Simulation summary

According to r2SCAN+U, Y3MoO7 (space group C2221) has an electron effective mass m* of 1.20 m₀.
At the r2SCAN+rVV10 level, C9H18O5 (space group P21) shows an electron effective mass m* of 1.80 m₀.
At the DFT-r2SCAN level, EuClF (space group P4/nmm) shows an electron effective mass m* of 0.66 m₀.
According to DFT-r2SCAN, Fr2TlYF6 (francium thallium yttrium fluoride) (space group Fm-3m) has an electron effective mass m* of 0.75 m₀.
At the DFT-r2SCAN level, KV2IO8 (space group C2/m) shows an electron effective mass m* of 1.10 m₀.
According to r2SCAN+U, ZnScMo3O8 (space group Cc) has an electron effective mass m* of 4.20 m₀.
At the DFT-r2SCAN level, HoPtF7 (holmium platinum fluoride) (space group P21/c) shows an electron effective mass m* of 5.20 m₀.
At the r2SCAN+rVV10 level, K4OSe (space group P21/c) shows an electron effective mass m* of 0.38 m₀.